DFT (PBEsol) gives Zn6STeSe4 (space group C2/m) a volume per atom of 18.7 Å^3/atom.
DFT (PBEsol) gives Ga8Si3GeO4 (space group C2) (+1.5% (100) biaxial strain) a volume per atom of 16.9 Å^3/atom.